compound & symmetry & case & method & remark & ¹⁷O quadrupole coupling constant [MHz] & spin density integrated over the atom's Voronoi cell [electrons] \\
\hline
baddeleyite (ZrO$_2$) & - & pair made of a H interstitial defect and a substitutional Cl impurity at the O site (H$_\text{i}$–Cl$_\text{O}$), charge +1, spin 1/2, on the O site with 3 Zr at a mean 2.09 Å, about C1 symmetry, nucleus: O with 4 Zr at 2.14 to 2.27 Å, 2.2 Å from the atom with the most spin & r2SCAN on HSE06 geometries & this charge is never the stable one & -0.74 & 0.029 \\
wurtzite ZnO & P6$_3$mc & pair made of a substitutional Sn impurity at the Zn site and a substitutional Mg impurity at the Zn site (Sn$_\text{Zn}$–Mg$_\text{Zn}$), charge +1, spin 1/2, about Cs symmetry, nucleus: O with 1 Sn at 2.03 Å and 3 Zn at 2.04 Å, 2.03 Å from the atom with the most spin & r2SCAN on HSE06 geometries & probably depends on the cell's size & -2.80 & 0.067 \\
HfZrO4 & Pc & W on Hf's site next to interstitial H, polar orthorhombic phase, Hf and Zr in alternate (001) planes, charge -2, spin 1/2, about C1 symmetry, nucleus: O with 2 Zr at 2.03 to 2.15 Å and 1 Hf at 2.12 Å, 3.25 Å from the atom with the most spin & r2SCAN on HSE06 geometries & - & 1.72 & 0.015 \\
theta-Al$_2$O$_3$ & - & substitutional Mg impurity at the Al site (Mg$_\text{Al}$), charge +1, spin 1, on the Al site with 6 O at a mean 1.93 Å, about Cs symmetry, nucleus: O with 3 Al at 1.76 to 1.90 Å, 2.95 Å from the atom with the most spin, mean of 2 alike & r2SCAN on HSE06 geometries & - & 1.90 & 0.057 \\